First-principles data

Li2HfO3 (C2/c, no. 15) by HSE06 hybrid DFT -> magnetic moment 0.00 μB/atom
La3HfSb5 (P6_3/mcm, no. 193) by r2SCAN+rVV10 -> magnetic moment 0.00 μB/atom
Zr2FeNiSi2 (P-62m) by r2SCAN meta-GGA -> magnetic moment 0.00 μB/atom
Ni6Ge2P (P-62m, no. 189) by GGA-PBEsol -> magnetic moment 0.00 μB/atom
IrSiAs (Pmn2_1, no. 31) by r2SCAN+rVV10 -> magnetic moment 0.00 μB/atom
La3V4O12 (Pmm2, no. 25) by GGA-PBE -> magnetic moment 0.01 μB/atom
PtSnI8 (C2, no. 5) by r2SCAN+rVV10 -> magnetic moment 0.00 μB/atom
PdAsSe (P2_13, no. 198) by GGA-PBE -> magnetic moment 0.00 μB/atom
Na2CaFe2O5 (P-1) by r2SCAN+U -> magnetic moment 0.00 μB/atom
LiIrSe2 (P-3m1) by r2SCAN+rVV10 -> magnetic moment 0.00 μB/atom
ScBS3 (P2_1, no. 4) by r2SCANh -> magnetic moment 0.00 μB/atom
AgSO4 (C2/c, no. 15) by r2SCAN meta-GGA -> magnetic moment 0.00 μB/atom
Na2Re2BAs2 (I4/mmm, no. 139) by r2SCAN meta-GGA -> magnetic moment 0.07 μB/atom
Ti3Nb4Mo2Se (Cmcm, no. 63) by r2SCAN meta-GGA -> magnetic moment 0.00 μB/atom
Ba3VO5 (P4/mmm, no. 123) by r2SCAN+U -> magnetic moment 0.00 μB/atom
cubic perovskite PbZrO3 by r2SCAN meta-GGA -> magnetic moment 0.00 μB/atom